r²SCAN+rVV10 run on amorphous HfO2 with 6.7 OH per nm², reaction O-[C3H9Si]* + HfCp(OMe)3 → O-Hf(C5H5)(OMe)2* + [C3H9Si]OMe (HfCp(OMe)3 = (cyclopentadienyl)trimethoxohafnium) at a full inhibitor layer of (dimethylamino)trimethylsilane (bound by SiMe3(NMe2) + H* → SiC3H9* + C2H7N; 2.5 per nm²), less one molecule per cell,, 1.19 nm² cell (remark: not checked against measurements; one patch of a glass that a learned potential made) finished: reaction energy (from the separated reactants to the adsorbed products) = -1.27 eV, reaction energy (from the separated reactants to the separated products) = -1.23 eV
ωB97M-V//r²SCAN+rVV10 run on amorphous SiO₂ film surface with an areal OH density of 4.1/nm², reaction O-[C3H9Si]* + NiCp2 → O-Ni(C5H5)* + [C3H9Si]C5H5 (NiCp2 = bis(cyclopentadienyl)nickel) at a full inhibitor layer of (dimethylamino)trimethylsilane (bound by SiMe3(NMe2) + H* → SiC3H9* + C2H7N; 2.8 per nm²), less one molecule per cell,, simulation cell cross-section 1.45 nm² (remark: not checked against measurements; includes a rearrangement of the surface; one patch of a glass that a learned potential made; the slab has a lower form) finished: reaction energy (from the separated reactants to the separated products) = 1.74 eV
RPBE//r²SCAN+rVV10 run on TiN(111) capped by 1 ML O in the next-layer N positions, with one in three O bearing H, reaction Ru(dmbd)(CO)3 → Ru(dmbd)(CO)2* + CO (Ru(dmbd)(CO)3 = tricarbonyl(2,3-dimethylbutadiene)ruthenium), simulation cell cross-section 0.93 nm² (remark: not checked against measurements) finished: reaction energy (from the separated reactants to the separated products) = 2.66 eV
rev-vdW-DF2//r²SCAN+rVV10 run on Si(100)-(2×1), with one H on each dimer atom, carrying the product of Si-H* + Ru(tmm)(CO)3 → Si-Ru(CO)3(tmm·H)*, reaction Ru(CO)3(tmm·H)* + H2 → Ru(CO)2(tmm·H)(H2)* + CO, simulation cell cross-section 1.18 nm² (remark: not checked against measurements; the precursor's own reaction is doubtful) finished: reaction energy (from the separated reactants to the separated products) = 1.13 eV
optB88-vdW//r²SCAN+rVV10 run on bare Cu(111), reaction Rh(acac)3 → Rh(acac)2* + acac* (Rh(acac)3 = tris(acetylacetonato)rhodium), 1.48 nm² cell (remark: not checked against measurements) finished: reaction energy (from the separated reactants to the adsorbed products, with the surface annealed) = -1.94 eV
r²SCAN+rVV10 run on clean W(110), reaction Hf(NMe2)4 → C8H23HfN4* + H* (by C-H scission; Hf(NMe2)4 = tetrakis(dimethylamido)hafnium) at a full inhibitor layer of tris(dimethylamino)(methyl)silane (bound by SiMe(NMe2)3 → SiC5H15N2* + C2H6N*; 1.3 per nm²), simulation cell cross-section 1.48 nm² (remark: not checked against measurements; a product has no bond to the surface, and might desorb; the inhibitors move aside, over an unknown barrier) finished: reaction energy (from the separated reactants to the adsorbed products) = 0.04 eV